Computed values

## trigonal YOF, substitutional bromine on the oxygen site
DD-RSH-CAM results
remark: the carriers may be the host's own; this method missed its lab check on levels
emission width at 300 K (hole capture at charge 0): 0.71 eV

## β-Si3N4 [P63/m], C on N's site next to interstitial H, on the N site with 3 Si neighbours at a mean 1.74 Å, net spin 1 μB at charge -1 and 0 μB at charge -2, in a metastable form at charge -1
HSE06 results
remark: one charge is never the lowest (negative U); the pair isn't bound at some charges
mass-weighted displacement ΔQ between the charge states (-1/-2): 1.56 amu^½ Å
largest displacement of an atom between the charge states (-1/-2): 0.99 Å

## bare Rh(111), ordered monolayer of the phosphonic acid C12H24F3O3P (R-PO(OH)2 → RPO3H* + ½ H2, R = 12,12,12-trifluorododecyl), 4.6 molecules per nm², 2 per cell
rev-vdW-DF2 results
remark: this kind of calculation missed its lab check; such changes were mostly too negative
change in work function on coating: -0.19 eV

## vapor-phase elimination of atomic O from MoO2Cl2(AsH3) to give MoOCl2(AsH3)
CCSD(T)//ωB97X-D3(BJ) results
remark: not checked against measurements; some of this molecule's thresholds have a large triples correction; a ground state's spin is unsure
bond dissociation energy at 0 K: 5.70 eV

## interstitial H in loosely packed, low-density amorphous InGaZnO4 (5.53 g/cm³), site-averaged value
DD-PBE0 results
remark: a learned potential made the glass; not checked against measurements; some of its traps are shallow in r2SCAN, and may ionise in a larger cell
transition level below conduction band (+1/-1): -0.05 eV

## CH3C(CH)N on Co/Si-terminated CoSi2(110)
rev-vdW-DF2 results
net Bader charge on the adsorbate: -1.86 e
work function change on adsorption (one adsorbate per 1.21 nm²): -0.51 eV
highest harmonic wavenumber of the adsorbate: 3033 cm-1

## additional He atom in a-Ti42Si8N50, in one cell, at the most stable site, with nearby atoms Ti 2.34, N 2.48, N 2.56, N 2.57, Ti 2.57, N 2.69 Å away, without zero-point energy
PBEsol on rescaled r²SCAN geometries results
remark: not checked against measurements; a learned potential made the glass
solution energy at the most stable site (per atom, from He gas): 0.43 eV

## zinc-blende ZnS(110) with 2/3 ML molecular H2S and 1/3 ML dissociated H2S (SH + H), ML counted per top Zn, reaction S-H* + WF6 → S-WF5* + HF (first ligand exchange), lateral cell area of 1.22 nm²
transition-state theory on rev-vdW-DF2//r²SCAN+rVV10 results
remark: r2SCAN+rVV10 missed its lab check on barriers; the reference surface relaxed to a lower form
log10 of the rate of crossing the barrier in s⁻¹ (from the gas at 1 Torr, per free site, 100 °C): -9.5
log10 of the rate of crossing the barrier in s⁻¹ (from the gas at 1 Torr, per free site, 200 °C): -7.4
log10 of the rate of crossing the barrier in s⁻¹ (from the gas at 1 Torr, per free site, 300 °C): -6.0
log10 of the rate of crossing the barrier in s⁻¹ (from the gas at 1 Torr, per free site, 400 °C): -5.0
log10 of the rate constant of crossing the barrier in s⁻¹ (from the adsorbed state, 100 °C): 1.6